DFT results

According to r2SCAN molecular dynamics, one impact of a neutral 15 eV Ar atom on pristine Si0.5Ge0.5(100) in the p(2×2) asymmetric-dimer configuration (impinging along the normal 0.1 Å from the centre of the widest gap in the top atoms, path 0.51 Å from Ge at depth 2.9 Å and 1.52 Å from Ge at depth 4.3 Å below the top, 0 K substrate) (remark: not checked against measurements; one trajectory, not a mean) has an Ar kinetic energy after reflection of 5.35 eV, a percentage of initial kinetic energy retained by the reflected argon of 35.7 %, an exit angle of the scattered Ar from the surface normal of 27 ° and a scattering angle of reflected Ar relative to the incident direction of 153 °.